Simulation summary

compound; case; method; remark; adsorption energy E_ads (negative = exothermic) [eV]
NH3 on trimethylsilylated α-cristobalite SiO2(101) (2.4 OSiMe3 and 2.4 OH per nm²); undissociated, 0.61 molecules/nm²; HSE06-D3//r2SCAN+rVV10; "not checked against measurements; one of several forms of this termination"; -0.73